Calculated properties

When an O atom (bonded to 1 In and 2 Ga; 3.05 Å from the defect) at interstitial H (charge -1; as H on metal; nearest metals Zn at 1.7 Å, Zn at 1.8 Å, In at 3.1 Å, In at 3.4 Å and Zn at 3.7 Å) in low-density amorphous structure of InGaZnO₄ at 5.24 grams per cubic centimetre is calculated with HSE06 on r2SCAN geometries (remark: such values missed their lab check; a learned potential made the glass; the structure isn't a minimum in HSE06; usually not the lowest form at this charge; includes a lasting rearrangement of the glass), the oxygen-17 quadrupolar coupling C_Q is 5.33 MHz.